Computed values

Compound; Symmetry; Case; Method; Result
Cu2ZnSnS4; I-4; +2.4% biaxial strain in the (001) plane; r²SCAN; "E_strain 5.908 meV per atom; average in-plane stress (tensile positive) 1.948 GPa"
Sc4PAs3; Cmmm; +1.5% uniaxial strain along [010]; PET-OMat-S (machine-learned potential); "E_strain 2.398 meV per atom; uniaxial stress (tension positive) 2.477 GPa"
LT-GePtTi; -; +3% biaxial (110) strain at constant perpendicular cell length; SCAN+rVV10; "E_strain 37.50 meV per atom; average in-plane stress (tensile positive) 10.99 GPa"
AlSCl; P3m1; +1.5% uniaxial strain along [1-100], other dimensions held; rVV10; "E_strain 1.436 meV per atom; uniaxial stress (tension positive) 1.293 GPa"
FeMnZn4; P4/mmm; [100] axis strained uniaxially by -0.8%; PET-OMat-S (machine-learned potential); "E_strain 0.218 meV per atom; uniaxial stress (tension positive) -0.707 GPa"
InO; I4/mmm; +2% biaxial (001) strain at constant perpendicular cell length; r²SCAN; "E_strain 9.273 meV per atom; average in-plane stress (tensile positive) 4.211 GPa"
wurtzite AsGa; P6_3mc; +4.5% shear, axes [0001] and [11-20]; bond-order (force field); "E_strain 5.382 meV per atom; shear stress τ 1.683 GPa"
AgSe2Y; C2/m; +1% biaxial (010) strain at constant perpendicular cell length; SevenNet-l3i5 (machine-learned potential); "E_strain 1.509 meV per atom; average in-plane stress (tensile positive) 0.892 GPa"
Mg3BN3; P63/mmc; +1.5% biaxial strain in the (0001) plane, other dimensions held; MS1; "E_strain 3.673 meV per atom; average in-plane stress (tensile positive) 3.502 GPa"
zinc-blende Si0.5Ge0.5; -; -1% (110) biaxial strain; Tersoff (force field); "E_strain 2.593 meV per atom; average in-plane stress (tensile positive) -1.982 GPa"
BaMo2O8Sr; Pm; +0.8% (100) biaxial strain; PET-OMAD-S (machine-learned potential); "E_strain 0.287 meV per atom; average in-plane stress (tensile positive) 0.353 GPa"
S2SeTe2Zn5; R3m; [1-100] axis strained uniaxially by +0.5%; GGA-PBEsol; "E_strain 0.137 meV per atom; uniaxial stress (tension positive) 0.378 GPa"
Cu4InSc; F-43m; [001] axis strained uniaxially by +2.4%; PET-OMat-S (machine-learned potential); "E_strain 2.841 meV per atom; uniaxial stress (tension positive) 2.502 GPa"
Ba3O8P2; R-3m; +6.75% shear, axes [1-100] and [11-20]; SevenNet-l3i5+D3(BJ) (machine-learned potential); "E_strain 6.598 meV per atom; shear stress τ 2.122 GPa"
AuBiCa2; Fm-3m; -2.25% (001) biaxial strain; SOGGA; "E_strain 8.976 meV per atom; average in-plane stress (tensile positive) -2.412 GPa"
MgS6V2; C2/m; +1.5% (001) biaxial strain; GGA-PBEsol; "E_strain 1.830 meV per atom; average in-plane stress (tensile positive) 0.868 GPa"